First-principles data

Crystal & Space group & Case & Theory & Result \\
\hline
NiBe$_2$ intermetallic & P6$_3$/mmc, hexagonal & - & DFT (r2SCAN) & energy of formation -0.32 eV/atom \\
calcium cobalt oxide CaCo$_3$O$_6$ & Cmcm, orthorhombic & double counting: following, bands: pbesol, kelvin: 600 & PBEsol+DMFT at 600 K with no U on the anions, paramagnetic & paramagnet's gap by DMFT 0.0 eV; mass enhancement by DMFT 1.39; electronic heat capacity coefficient γ by DMFT, per formula unit 28.7 mJ/(mol K²); paramagnet's largest lasting local moment along one axis by DMFT 0.29 μB; largest instantaneous local moment along one axis by DMFT 1.27 μB \\
Cd2Sc2O5 & P-3m1 & - & DFT (r2SCAN) & net moment 0.00 μB/atom \\
MoSe$_3$ (molybdenum triselenide) & P-1, triclinic & without spin polarization & r2SCAN+rVV10 & volume 20.8 Å³/atom \\